- clean GaSb(110), reaction Mg (adatom) + Ga (top layer) → Mg (top layer) + Ga (adatom) (incorporation of an adatom), 1.58 nm² cell: r2SCAN+rVV10 (remark: includes a rearrangement of the surface) d_avg(Mg–host) for the Mg adatom's bonds 3.10 Å